{"compound": "Cr5Pt3", "space_group": "Cmmm", "system": "Fe at the Pt position (Fe_Pt) (next to 8 Cr and 4 Pt), on 1 of 12 sublattice sites", "method": "BEEF-vdW", "density of states within about 0.4 eV of the Fermi level [states/eV per atom]": 1.297, "spin polarisation near the Fermi level [%]": 2.46, "net spin moment of the cell [μB]": 1.613, "largest spin moment on one atom [μB]": 0.464}
{"compound": "Cd3Zn5S5Se3", "space_group": "Cm", "system": "neutral Zn monovacancy (V_Zn) (site 4 of 5), pure-element reservoirs, 32-atom supercell", "method": "SevenNet-l3i5+D3(BJ) (machine-learned potential)", "formation energy [eV]": 3.48}
{"compound": "BiBO3", "space_group": "P21/c", "system": "(001) surface, 7.9 Å film", "method": "HSE", "calculated smallest direct gap [eV]": 4.915}
{"compound": "Cu3AsS4", "space_group": "I-42m", "system": "Ga at the As position (Ga_As), on 1 of 5 sublattice sites", "method": "GGA-PBEsol", "substitution energy [eV]": -1.71}
{"compound": "CoAsTe(001) slab", "space_group": "P213", "system": "8.9 Å thick", "method": "HISS", "electron affinity [eV]": 4.37}
{"compound": "Zr7C2N5", "space_group": "C2/m", "system": "neutral Zr monovacancy (V_Zr) (site 4 of 4), pure-element reservoirs, 42-atom supercell", "method": "OFR2", "remark": "doubtful: it includes the strain energy of another functional's geometry", "formation energy [eV]": 7.71}
{"compound": "TaCl3Br", "space_group": "Immm", "method": "PBE0", "calculated widest gap near the Fermi level [eV]": 2.877, "calculated gap between filled and empty levels [eV]": 2.877}
{"compound": "FeAlGe", "space_group": "P42/mmc", "method": "SevenNet-0 (machine-learned potential)", "formation energy [eV per atom]": -0.27}
{"compound": "FePd3(100) slab", "space_group": "I4/mmm", "system": "5.8 Å thick", "method": "BLYP", "net magnetic moment [μB per atom]": 1.06}
{"compound": "BeZn3Te3S", "space_group": "R3m", "method": "PET-MAD-S 1.6 (machine-learned potential)", "shear modulus (Hill average) [GPa]": 30.50, "Young's modulus (Hill average) [GPa]": 77.30, "highest zone-centre vibration of the computed cell [cm⁻¹]": 432.0, "energy of mixing from BeZn3Te4 and BeZn3S4 in the P-43m structure [meV/atom]": 49.28, "Poisson's ratio (Hill average)": 0.267, "longitudinal speed of sound in a polycrystal [km/s]": 4.285}
{"compound": "In3Ga3As2Sb4", "space_group": "Pmm2", "system": "Al at the Ga position (Al_Ga) (site 1 of 3), on 1 of 6 sublattice sites", "method": "PBEsol+D3(BJ)", "remark": "doubtful: it includes the strain energy of another functional's geometry", "substitution energy [eV]": 0.05}
{"compound": "MnSeTe", "space_group": "P3m1", "method": "LDA", "net magnetic moment [μB per atom]": 0.78}
{"compound": "YGaF6", "space_group": "Fm-3m", "system": "neutral F monovacancy (V_F), pure-element reservoirs, 32-atom supercell", "method": "GGA-PBEsol", "formation energy [eV]": 5.85}
{"compound": "Ti2MoC2Si", "space_group": "P-6m2", "system": "N at the C position (N_C) (next to 3 Mo and 3 Ti), on 1 of 16 sublattice sites", "method": "r²SCAN", "density of states within about 0.4 eV of the Fermi level [states/eV per atom]": 0.399}
{"compound": "V2WMoSi8", "space_group": "P2/m", "system": "Bi at the Si position (Bi_Si) (next to 1 Mo, 5 Si, 2 V and 2 W), on 1 of 16 sublattice sites", "method": "HLE17", "density of states within about 0.4 eV of the Fermi level [states/eV per atom]": 0.338}
{"compound": "Ru2CuO6(100) slab", "space_group": "P42/mnm", "system": "6.7 Å thick", "method": "HSE", "calculated band gap [eV]": 0.00}
{"compound": "MgZn3S2Te2", "space_group": "Pm", "system": "neutral Zn monovacancy (V_Zn) (site 2 of 3), pure-element reservoirs, 32-atom supercell", "method": "GGA-PBEsol", "formation energy [eV]": 2.35}
{"compound": "ZrPdSi", "space_group": "Pnma", "system": "As at the Si position (As_Si), on 1 of 8 sublattice sites", "method": "r²SCAN", "calculated gap between filled and empty levels [eV]": 0.000}
{"compound": "MgHg2Te3", "space_group": "Cmc21", "method": "GGA-PBEsol", "volume [Å³ per atom]": 34.1}
{"compound": "TiNi3Si4", "space_group": "Pmc21", "method": "HSE", "formation energy [eV per atom]": -0.49}
{"compound": "La5Ag4Sn(101) slab", "space_group": "P4/mmm", "system": "14.6 Å thick", "method": "HSE", "work function [eV]": 3.23}
{"compound": "BaMnP2S8", "space_group": "P-3", "system": "As at the P position (As_P), on 1 of 6 sublattice sites", "method": "HSE", "calculated gap between filled and empty levels [eV]": 0.534, "net spin moment of the cell [μB]": 9, "largest spin moment on one atom [μB]": 3.639}
{"compound": "Nb4W2C5", "space_group": "C2", "system": "Se at the C position (Se_C) (site 4 of 5), on 1 of 15 sublattice sites", "method": "r²SCAN", "density of states within about 0.4 eV of the Fermi level [states/eV per atom]": 0.406}
{"compound": "CaMgP(100) slab", "space_group": "I4/mmm", "system": "4.1 Å thick", "method": "HSE", "calculated smallest direct gap [eV]": 0.790}